{"compound": "low-density non-crystalline InGaZnO4 (mass density 5.53 g/cm³)", "system": "In atom (bonded to 5 O at 2.04 to 2.24 Å), defect-free, quenched sample 4", "method": "r2SCAN with semicore states", "remark": "such values missed their lab check, which had only other elements; a learned potential made the glass; the sign means little, as η is near 1", "¹¹⁵In NMR quadrupolar coupling parameter C_Q [MHz]": 423}